DFT results

When Cd4TeS3 in P-43m (+2.4% uniaxial strain along [111]) is calculated with DFT (LDA), the conduction-band effective mass is 0.06 m0. When BaSrTi2O6 in P4/mmm (+1% uniaxial strain along [110]) is calculated with DFT-PBE, the conduction-band effective mass is 0.60 m0. When an atomically thin sheet of HfSSe (+0.75% in-plane biaxial strain) is calculated with DFT-PBE, the conduction-band effective mass is 0.40 m0. When TiAl2PbO6 in I-42m (at 15 gigapascals) is calculated with DFT-PBE (remark: doubtful), the conduction-band effective mass is 1.38 m0. We ran SCAN on calcium sulphate (CaSO4) in F-43m (at 2 gigapascals) (remark: doubtful: the differences between the cells may be largely numerical noise or rounding) and found that its conduction-band effective mass is 0.72 m0. We ran DFT-PBEsol on ZnCdS2 in P3m1 (ε_[11-20] = +3%, uniaxial) and found that its conduction-band effective mass is 0.13 m0. We ran DFT-PBEsol on aluminium arsenate (AlAsO4) in P3121 ((0001) biaxial strain, ε∥ = +4.5%, ε⊥ = 0) and found that its conduction-band effective mass is 0.52 m0. We ran r2SCAN+D3(BJ) on vacancy-ordered double perovskite Cs2SnCl6 in Fm-3m and found that its conduction-band effective mass is 0.57 m0. When BaCa7Zn4S12 in Pm is calculated with DFT-PBE, the conduction-band effective mass is 0.53 m0. We ran DFT (LDA) on MgZnO2 in P3m1 (+3% biaxial strain in the (0001) plane) and found that its conduction-band effective mass is 0.26 m0. When wurtzite aluminum nitride in P63mc (ε_[0001] = -0.8%, uniaxial) is calculated with PBEsol+D3, the conduction-band effective mass is 0.37 m0. When NaAs in P212121 is calculated with DFT (LDA), the conduction-band effective mass is 0.28 m0. We ran DFT-PBEsol on In2GaAlS6 in P-6m2 (at 1 GPa) and found that its conduction-band effective mass is 0.10 m0. We ran DFT-PBEsol on CdZnGeSiO6 in R3 (ε_[0001] = +2%, uniaxial) and found that its conduction-band effective mass is 0.25 m0. We ran mBJ on TiSnPb2O6 in P4/mmm and found that its conduction-band effective mass is 0.36 m0. We ran DFT-r2SCAN on SnSi4Ge5 in I-4 (remark: doubtful) and found that its conduction-band effective mass is 0.26 m0.